First-principles data

Crystal & Space group & System & Method & Volume [Å³/atom] \\
\hline
magnesium zinc oxide (MgZn$_3$O$_4$) & Cc & biaxial ε$_∥$ = -3%, (001) plane & GGA-PBEsol & 12 \\